crystal & symmetry & system & theory & conduction-band effective mass [m_e] \\
\hline
Ca$_5$P$_8$ & C2/m & (001) in-plane biaxial strain of +2% & MVS & 0.51 \\
Cs$_4$CdAs$_2$ & R$\bar{3}$m & - & BLYP+D3(BJ) & 0.28 \\